{"compound": "InGaZnO4", "space_group": "P2/m", "system": "vacancy of Zn next to a vacancy of Zn, Ga and Zn ordered in rows, charge -1, spin 1/2, about C1 symmetry", "method": "hybrid DFT (HSE06)", "net spin on all the Ga atoms [electrons]": 0.00, "net spin on all the In atoms [electrons]": 0.00, "net spin on all the O atoms [electrons]": 1.00, "net spin on all the Zn atoms [electrons]": 0.00}
{"compound": "GaN", "system": "gallium-on-nitrogen antisite defect, 0 charge state, spin-1, near-C_3v symmetry", "method": "hybrid DFT (HSE06)", "net spin on all the Ga atoms [electrons]": 1.34, "net spin on all the N atoms [electrons]": 0.65}
{"compound": "β-Ga2O3", "space_group": "C2/m", "system": "N on O's site next to a vacancy of O, charge 0, spin 1/2, on the O site with 3 Ga at a mean 1.91 Å and the O site with 4 Ga at a mean 2.01 Å, about Cs symmetry", "method": "DD-PBE0 on HSE06 geometries", "remark": "this charge is never the stable one", "net spin on all the Ga atoms [electrons]": 0.64, "net spin on all the N atoms [electrons]": 0.03, "net spin on all the O atoms [electrons]": 0.33}